Q: What does PBEsol give for a Cuᵢ⁰ center in paratellurite (O₂Te) (24-atom supercell, O-rich conditions)?
A: The E_form is 2.8 eV.

Q: What does PBE give for ordered Ta₀.₂₅Nb₀.₇₅O₂ [#65]?
A: The ΔEf is -2.6 eV/atom.

Task: estimate the PBEsol result for the (010) surface of ordered PbS₀.₂₅Se₀.₂₅Te₀.₅ [#12] (film 11.0 angstroms in thickness).
Answer: electron affinity 4.3 eV

Q: What does LDA give for Hf2ZrSe6 [C2/m] (remark: doubtful: it includes the strain energy of another functional's geometry)?
A: The ΔEf is -1.3 eV/atom.